First-principles data

tetragonal BaPbO3 in I4/mcm, -1% biaxial strain in the (100) plane by MACE-MPA-0 (machine-learned potential) => frequency of the lowest Γ-point optical mode (negative values denote imaginary frequencies) -69.60 cm^-1
TiCu2Au2S4 in #121 by BLYP => E_form -0.47 eV atom⁻¹